Within a learned potential (on structures that it relaxed and DFT didn't), γ-Ag$_{10}$Te$_{4}$Br$_{3}$ (ion: Ag, by: vacancy, directions: 1) is found to have an Ag vacancy migration barrier along the lowest-energy path (machine-learning potential) of 0.25 eV.